With r2SCAN+rVV10, we obtain for the reaction Si-N + H2S → Si-SH + H-N of one molecule with one Si-N bond in hydrogenated amorphous SiCN with 39 atomic percent hydrogen (simulated as Si36N22C28H54) (at one 1.71 Å bond picked for a low transition state, with the attacked Si bonded to 4 N, and the leaving N to 1 H and 2 Si at angles of 112° and 127° to the bond, in the product) (remark: the glass is a bond-switching model; the attacked bond doesn't fully break; the product is barely a minimum) a distance from the attacked Si to the leaving N of 1.85 Å, a distance from the attacked Si to the molecule's S of 2.54 Å, a distance from the molecule's S to the transferred H of 2.34 Å and a distance from the leaving N to the transferred H of 1.03 Å.

With r2SCAN+rVV10, we obtain for the reaction Si-N + H2 → Si-H + H-N of one molecule with one Si-N bond in amorphous silicon nitride with 20 at.% incorporated H (SiN:H, simulated as Si44N62H26) (molecule still intact beside one typical 1.71 Å bond, original first shell of the target Si: 4 N, of the leaving N: 3 Si at 111° and 131° to the bond) (remark: the glass is a bond-switching model) a distance from the attacked Si to the leaving N of 1.71 Å, a distance from the attacked Si to the molecule's attacking H of 4.54 Å, a distance from the molecule's attacking H to the transferred H of 0.74 Å and a distance from the leaving N to the transferred H of 5.75 Å.